- monoclinic ZrO2 (space group P21/c), Be on Zr's site, charge -2, C1 symmetry: RPBE at r2SCAN's lattice interatomic distance d_Be–O from the defect Be, averaged over 3 adjacent O atoms 1.559 Å